Simulation summary

cyclo[C(CH2CH3)(O)CHCHCHCH]* + * → cyclo[C(CH2CH3)(O)CCHCHCH]* + H* over Ru(10-15) / harmonic transition-state theory on optB88-vdW//rev-vdW-DF2 (remark: the same calculation in rev-vdW-DF2 missed its lab check on barriers) / log10 of the rate constant of the forward reaction in s⁻¹ at 200 °C: 7.7 / log10 of the rate constant of the forward reaction in s⁻¹ at 300 °C: 8.6 / log10 of the rate constant of the forward reaction in s⁻¹ at 400 °C: 9.3 / log₁₀(k_−1/s⁻¹), reverse step, per site with θ = 1 for each reacting adsorbate, T = 300 °C: 7.0
reaction Mo(PhEt)2* + O* → Mo(PhEt)* + cyclo[C(CH2CH3)CHCH(O)CHCHCH]* on Mo(111), PhEt: ethylbenzene / harmonic transition-state theory on optB88-vdW//rev-vdW-DF2 (remark: the same calculation in rev-vdW-DF2 missed its lab check on barriers; only an estimate, as no saddle converged) / lg(kf/s⁻¹) at 200 °C, site-normalised, unit coverages: 11.1 / lg(kf/s⁻¹) at 300 °C, site-normalised, unit coverages: 11.3 / lg(kf/s⁻¹) at 400 °C, site-normalised, unit coverages: 11.4 / log₁₀(k_−1/s⁻¹), reverse step, per site with θ = 1 for each reacting adsorbate, T = 300 °C: -7.8